{"compound": "C4H6N2Se2Ge", "space_group": "Pmmn, orthorhombic", "method": "DFT (r2SCAN)", "me* [m_0]": 1.81}
{"compound": "BAlN2", "space_group": "Pca2_1, orthorhombic", "system": "+1.5% biaxial strain in the (001) plane", "method": "DFT (LDA)", "me* [m_0]": 0.64}
{"compound": "AlInN2", "space_group": "P-3m1, trigonal", "method": "OFR2", "me* [m_0]": 0.18}
{"compound": "ZnCd4Se5", "space_group": "I-4, tetragonal", "method": "DFT (LDA)", "me* [m_0]": 0.05}
{"compound": "C5H5N3S", "space_group": "P-1, triclinic", "method": "HSE06+D3", "me* [m_0]": 2.03}
{"compound": "Al5As4Sb", "space_group": "I-4, tetragonal", "method": "PBEsol+D3", "remark": "doubtful", "me* [m_0]": 0.31}
{"compound": "Bi4Li3La3", "space_group": "I-43d, cubic", "method": "DFT (r2SCAN)", "me* [m_0]": 0.40}
{"compound": "HfGeN2O", "space_group": "Cc, monoclinic", "system": "-1.5% biaxial strain in the (001) plane, other dimensions held", "method": "DFT-PBEsol", "me* [m_0]": 0.60}
{"compound": "SnZrLi8O8", "space_group": "Amm2, orthorhombic", "method": "DFT (r2SCAN)", "me* [m_0]": 0.71}
{"compound": "CdCoAl4O8", "space_group": "F-43m", "method": "DFT-PBEsol", "me* [m_0]": 2.51}
{"compound": "skippenite (Bi2Se2Te)", "space_group": "R-3m", "system": "+2.4% uniaxial strain along [0001]", "method": "DFT (LDA)", "me* [m_0]": 0.13}
{"compound": "Ca2BiNbO6", "space_group": "C2/m", "method": "hybrid DFT (HSE06)", "me* [m_0]": 0.47}
{"compound": "C7H6N2", "space_group": "P2_1, monoclinic", "system": "at 1 GPa", "method": "SCAN+rVV10", "me* [m_0]": 2.80}
{"compound": "Ti3HfO8", "space_group": "Cm, monoclinic", "system": "+2% biaxial strain in the (001) plane, other dimensions held", "method": "DFT-PBEsol", "me* [m_0]": 0.73}
{"compound": "indium sulphide (In2S3)", "space_group": "Cc, monoclinic", "system": "-4.5% uniaxial strain along [010]", "method": "hybrid DFT (HSE06)", "me* [m_0]": 0.24}
{"compound": "Si2H2Cl4", "space_group": "P21/c", "method": "HSE06+D3", "me* [m_0]": 1.55}